{"formula": "bare W(110) vs. amorphous Si3N4, NH2 and NH densities 4.3 and 4.3 nm⁻²", "case": "initial uptake of MoCl5 after the inhibitor p-toluidine (100 Pa; a layer with a one-molecule gap in each cell wherever it stays), gas-phase precursor at a pressure of 10 Pa", "xc": "transition-state theory on rev-vdW-DF2//r2SCAN+rVV10 (no better than guessing on published processes)", "remark": "this method missed its lab check on sticking probabilities; first steps on ideal surfaces, not a film's selectivity; one patch of a glass that a learned potential made; the slab has a lower form; this approach missed its lab check on selectivity; uptake on Si3N4 may be too high; uptake on W(110) may be too high", "log10 of the uptake rate on W(110) over that on Si3N4 (250 °C)": 0.0, "log10 of the uptake rate on W(110) over that on Si3N4 (400 °C)": 0.5}